Compound, Theory, Remark, Result
"Zr2Si in contact with Si(111), with interfacial Cl", r²SCAN with HSE06 band edges, this method failed its lab check, electron barrier 0.36 eV; hole barrier 0.75 eV
Na2S(111) (Fm-3m)/Ag2BaS2(0001) (P-3m1) interface, r²SCAN+rVV10 with HSE06 band edges, -, valence offset (film less substrate) -0.84 eV; conduction offset (film less substrate) 0.76 eV
YB12 on AlN(0001), r²SCAN, -, interface energy 1.96 J/m²
LaScO3/LaSc0.75Lu0.25O3 on LaScO3(001), a dielectric-dependent hybrid + spin-orbit coupling, this method failed a lab check: barrier for electrons, electron barrier from the first layer into the second 0.143 eV
CuAl2(110) (I4/mcm) on a ScF3(100) (Pm-3m) substrate, r²SCAN+rVV10 with HSE06 band edges, this method failed a lab check: a barrier's change between two metals on one substrate, electron barrier 1.19 eV; hole barrier 7.60 eV
C(0001) (P6_3/mmc) on top of YCu5(0001) (P6/mmm), r²SCAN+rVV10, -, work of separation 1.03 J/m²; shortest distance across 2.21 Å; contact potential 0.31 eV
C2/m TaAs2(20-1) on P-1 HfZrO4(101) [baddeleyite (-101)], r²SCAN+rVV10, this method failed a lab check: work of separation, work of separation 1.31 J/m²
Ti3AlC2 in contact with diamond(001), r²SCAN, -, interface energy 0.18 J/m²